Simulation summary

[HSE06] gallium nitride (GaN), C_N–F_i pair (remark: C_N–F_i(+1) can rearrange into a lower defect; the host may rearrange around C_N–F_i(+1); C_N–F_i can rearrange into a lower defect; the host may rearrange around C_N(+3); F_i can rearrange into a lower defect): binding energy (positive if they attract) (Fermi level at the valence band's top) = 1.86 eV
[r2SCAN] CuAlSe1.786S0.214 (I-42d), statistically disordered mixed crystal: mixing energy = 2.9 meV/atom, interaction parameter = 0.061 eV per shared site, density = 4.66 g/cm³, volume above Vegard's law = 0.0 %